DFT results

According to HSE06, Nb2WMoO8 in C2/m, monoclinic has a net magnetic moment μ of 0.1 μ_B/atom.